Computed values

r²SCAN gives Ni_Ru⁰ in RuNiCuAl3 (#156) (36-atom cell) an average outward displacement of the defect's nearest neighbors of -0.013 Å and a maximum change in position of a host atom of 0.044 Å.

AM05 predicts that TaTiSi (P4/mbm) has an average volume per atom of 15.4 Å3/atom.

BEEF-vdW gives V_F⁰ in CsNa2H2F (#71) (30-atom cell) a theoretical widest band gap in the vicinity of the Fermi level of 1.682 eV and a theoretical HOMO-LUMO energy gap ΔE_HL of 0.466 eV.

GGA-PBEsol predicts that the (11-20) surface plane of ordered Sn0.5Si1.5GeC (#156) (5.4 Å film) has a vacuum work function of 4.80 eV.

GGA-PBEsol gives Mn2Pd3Cu (#123) (remark: not the ground state) a N(E) within ~0.4 eV of E_F of 0.431 states/eV per atom, a spin polarization near the Fermi level of -9.85 % and a highest spin moment of any atom of 3.794 Bohr magnetons.

r²SCAN+rVV10 predicts that PtPd4Ni4 (#139) has a N(E) within ~0.4 eV of E_F of 1.061 states/eV per atom, a spin polarization near the Fermi level of -71.62 % and a highest spin moment of any atom of 1.000 Bohr magnetons.

r²SCAN predicts that TiMoAlN (#164) has a lattice parameter a of 2.913 Å and a lattice parameter c of 13.97 Å.

GGA-PBEsol gives Al_As⁰ in cubic aluminum arsenide (54-atom cell) a theoretical widest band gap in the vicinity of the Fermi level of 0.345 eV and a theoretical HOMO-LUMO energy gap ΔE_HL of 0.000 eV. When undoped AlAs (F-43m) is measured, the band gap is 2.13 eV (indirect).

r²SCAN predicts that Y4Ga2N (I4/mmm) has a ΔE_f of -0.97 eV atom⁻¹.

PET-OMat-S (machine-learned potential) gives a Bi substitutional on Al in B3 AlSb (substituted fraction x = 1/27) a substitution energy of 1.35 eV.

HISS gives the (10-11) surface plane of Ni3Sn2 (#166) (4.4 Å film) a N(E) within ~0.2 eV of E_F of 0.657 states/eV per atom.

HSE gives Cs2ZnSnTe4 (#121) an average volume per atom of 39.6 Å3/atom.